| Compound | Symmetry | Method | Result |
|---|---|---|---|
| CuCrTeO6 | P42nm, #102 | r2SCAN+U | Te–O nearest-neighbor distance 1.92 Å; Cr–O nearest-neighbor distance 1.95 Å; Cu–O nearest-neighbor distance 1.97 Å |
| La5SbS4 | I4/mmm, #139 | r2SCAN+rVV10 | La–S nearest-neighbor distance 2.90 Å; La–Sb nearest-neighbor distance 3.02 Å |
| CaLa14Mg | P4/mmm | r2SCAN | d_NN(La–La) 3.67 Å; Ca–La nearest-neighbor distance 3.75 Å; La–Mg nearest-neighbor distance 3.75 Å |
| CsLaTe2 | R-3m, #166 | r2SCAN+rVV10 | La–Te nearest-neighbor distance 3.25 Å; Cs–Te nearest-neighbor distance 3.82 Å |
| Mg2GaBi | P4/mmm, #123 | r2SCAN | Mg–Bi nearest-neighbor distance 3.14 Å; Mg–Ga nearest-neighbor distance 3.14 Å |
| Pt3GeSi2 | P21/m, #11 | r2SCAN | Pt–Si nearest-neighbor distance 2.42 Å; Pt–Ge nearest-neighbor distance 2.51 Å |
| TlGaPaCl6 | P-31c, #163 | r2SCAN+rVV10 | Pa–Cl nearest-neighbor distance 2.65 Å; Ga–Cl nearest-neighbor distance 2.97 Å; Tl–Cl nearest-neighbor distance 3.16 Å |
| ordered RuAs1.5P0.5 | Pm, #6 | r2SCAN | Ru–P nearest-neighbor distance 2.36 Å; As–P nearest-neighbor distance 2.42 Å; Ru–As nearest-neighbor distance 2.43 Å; d_NN(As–As) 2.44 Å |
| CaAlIO6 | P-31c, #163 | r2SCAN | I–O nearest-neighbor distance 1.88 Å; Al–O nearest-neighbor distance 1.91 Å; Ca–O nearest-neighbor distance 2.38 Å |
| La6BiAs3P2 | C2/m | r2SCAN+rVV10 | La–As nearest-neighbor distance 3.02 Å; La–P nearest-neighbor distance 3.03 Å; La–Bi nearest-neighbor distance 3.20 Å |
| V12FeSi3 | Pmmm, #47 | r2SCAN | d_NN(V–V) 2.20 Å; V–Fe nearest-neighbor distance 2.58 Å; V–Si nearest-neighbor distance 2.58 Å |
| Ho2CuB4O10 | P21/c, #14 | r2SCAN | B–O nearest-neighbor distance 1.41 Å; Cu–O nearest-neighbor distance 1.93 Å; Ho–O nearest-neighbor distance 2.20 Å |
| GdNp2O2Se3 | I4/mmm, #139 | r2SCAN | Np–O nearest-neighbor distance 2.35 Å; Gd–Se nearest-neighbor distance 2.81 Å |
| RbPtWO6 | Imma, #74 | r2SCAN | W–O nearest-neighbor distance 1.89 Å; Pt–O nearest-neighbor distance 1.93 Å; Rb–O nearest-neighbor distance 3.04 Å |
| indium tellurate | Pnnm, #58 | r2SCAN | Te–O nearest-neighbor distance 1.91 Å; In–O nearest-neighbor distance 2.11 Å |
| Cs2H3AsSeO8 | P-1, #2 | r2SCAN | H–O nearest-neighbor distance 1.00 Å; As–O nearest-neighbor distance 1.63 Å; Se–O nearest-neighbor distance 1.63 Å; Cs–O nearest-neighbor distance 3.03 Å |
| Cs3LaCe2Te6 | C2/m | r2SCAN+rVV10 | Ce–Te nearest-neighbor distance 3.22 Å; La–Te nearest-neighbor distance 3.24 Å; Cs–Te nearest-neighbor distance 3.80 Å |
| Y4Ni3Rh | Pmm2, #25 | r2SCAN | d_NN(Ni–Ni) 2.45 Å; Ni–Rh nearest-neighbor distance 2.61 Å; Y–Ni nearest-neighbor distance 2.87 Å; Y–Rh nearest-neighbor distance 2.87 Å |
| Ca2YFe3Sn2O12 | P1, #1 | r2SCAN+U | Fe–O nearest-neighbor distance 1.86 Å; Sn–O nearest-neighbor distance 1.93 Å; Y–O nearest-neighbor distance 2.31 Å; Ca–O nearest-neighbor distance 2.35 Å |
| Rb2TlInO4 | P2/m, #10 | r2SCAN | In–O nearest-neighbor distance 2.23 Å; Tl–O nearest-neighbor distance 2.31 Å; Rb–O nearest-neighbor distance 2.81 Å |
| SrCa2CdBr8 | P2/m, #10 | r2SCAN+rVV10 | Cd–Br nearest-neighbor distance 2.76 Å; Ca–Br nearest-neighbor distance 2.89 Å; Sr–Br nearest-neighbor distance 3.01 Å |
| Pb2NpO5 | Immm, #71 | r2SCAN | Np–O nearest-neighbor distance 2.05 Å; Pb–O nearest-neighbor distance 2.39 Å |
| CaAuIn2 | Cmcm | r2SCAN | Au–In nearest-neighbor distance 2.83 Å; Ca–Au nearest-neighbor distance 3.11 Å |
| Ni3Sn-type Ti3In | - | r2SCAN | d_NN(Ti–Ti) 2.92 Å; Ti–In nearest-neighbor distance 2.94 Å |